DFT results

- TaW2Mo3 (Pm): r²SCAN density of states within about 0.2 eV of the Fermi energy 0.414 states/eV per atom
- MnMoGe2 (P21): GGA-PBE density of states within about 0.2 eV of the Fermi energy 0.579 states/eV per atom, spin polarization near E_F 1.53 %, largest atomic spin magnetic moment 2.632 μ_B
- PtPdGeSi (P2_1/m), +1% (100) biaxial strain: TPSS density of states within about 0.2 eV of the Fermi energy 0.283 states/eV per atom, E(ε) − E(0) 2.210 meV per atom, average of the two in-plane principal stresses (tension taken as positive) 2.272 GPa
- AlB3N2P2 (Cm): PBE+D3(BJ) density of states within about 0.2 eV of the Fermi energy 0.161 states/eV per atom
- WSiC2 (P3m1), -0.5% (0001) biaxial strain: GGA-PBEsol (remark: doubtful: the average over energy may be far from the value at the Fermi level itself, and can even change the other way) density of states within about 0.2 eV of the Fermi energy 0.321 states/eV per atom
- SiC (Pm): BLYP density of states within about 0.2 eV of the Fermi energy 0.230 states/eV per atom
- NaLuVO4 (I4mm): r²SCAN density of states within about 0.2 eV of the Fermi energy 0.493 states/eV per atom, spin polarization near E_F 99.90 %, largest atomic spin magnetic moment 0.979 μ_B
- HfTaMoSi6 (P2): GGA-PBE density of states within about 0.2 eV of the Fermi energy 0.284 states/eV per atom
- Pt2Pd2GeSi3 (Pm), +2% biaxial (001) strain at constant perpendicular cell length: GGA-PBEsol density of states within about 0.2 eV of the Fermi energy 0.247 states/eV per atom, E(ε) − E(0) 13.20 meV per atom, average of the two in-plane principal stresses (tension taken as positive) 6.790 GPa
- Ti2ZrCN2 (P3m1), +2% strain along [1-100], no Poisson relaxation: r²SCAN density of states within about 0.2 eV of the Fermi energy 0.379 states/eV per atom, E(ε) − E(0) 6.223 meV per atom, uniaxial normal stress (compression negative) 9.450 GPa
- Pb2ZrRuO6 (P4/mmm): PW91 density of states within about 0.2 eV of the Fermi energy 0.358 states/eV per atom, spin polarization near E_F -15.00 %, largest atomic spin magnetic moment 1.028 μ_B
- NbWS4, two-dimensional crystal, strained +3.6% along both in-plane axes: GFN1-xTB (tight binding) density of states within about 0.2 eV of the Fermi energy 0.932 states/eV per atom, E(ε) − E(0) 23.81 meV per atom, mean in-plane 2D stress (positive = tensile) 3.082 N/m
- YHfCoNi (Pmc2_1), +2.4% axial strain in the [100] direction: LDA density of states within about 0.2 eV of the Fermi energy 0.742 states/eV per atom
- CoNiI4 (C2/m), +3% biaxial strain in the (100) plane: rev-vdW-DF2 density of states within about 0.2 eV of the Fermi energy 0.784 states/eV per atom, spin polarization near E_F 46.46 %, largest atomic spin magnetic moment 1.130 μ_B, E(ε) − E(0) 13.28 meV per atom, average of the two in-plane principal stresses (tension taken as positive) 2.496 GPa
- HfAs (Fm-3m): GGA-PBEsol density of states within about 0.2 eV of the Fermi energy 0.448 states/eV per atom, Fermi-surface average of v_F 8.364 10⁵ m/s
- Na2Re2AsP (P4mm), -1.5% (001) biaxial strain: r²SCAN density of states within about 0.2 eV of the Fermi energy 0.443 states/eV per atom
- Ta2Nb3C5 (C2/m): GGA-PBEsol density of states within about 0.2 eV of the Fermi energy 0.340 states/eV per atom
- SnVS2Se2, two-dimensional crystal: r²SCAN density of states within about 0.2 eV of the Fermi energy 0.345 states/eV per atom, spin polarization near E_F 65.55 %, largest atomic spin magnetic moment 1.249 μ_B
- Ru3Ir (Pmm2): LDA (VWN) density of states within about 0.2 eV of the Fermi energy 0.811 states/eV per atom, Fermi-surface average of v_F 5.821 10⁵ m/s
- fluorite-type CoSi2 (Fm-3m), at 10 GPa: LAK density of states within about 0.2 eV of the Fermi energy 0.310 states/eV per atom, Fermi-surface average of v_F 7.991 10⁵ m/s
- CsCl-type RuSi (Pm-3m), at the lattice parameters of RuAl: revPBE (remark: doubtful) density of states within about 0.2 eV of the Fermi energy 0.146 states/eV per atom
- PbCuPF (P4/mmm): LDA density of states within about 0.2 eV of the Fermi energy 0.206 states/eV per atom, Fermi-surface average of v_F 10.26 10⁵ m/s
- KFe2As2 (I4/mmm): GGA-PBEsol density of states within about 0.2 eV of the Fermi energy 0.859 states/eV per atom, spin polarization near E_F -65.74 %, largest atomic spin magnetic moment 0.880 μ_B
- Sr2MnFeO6 (P4/mmm): LDA+U density of states within about 0.2 eV of the Fermi energy 0.207 states/eV per atom, spin polarization near E_F 9.76 %, largest atomic spin magnetic moment 3.622 μ_B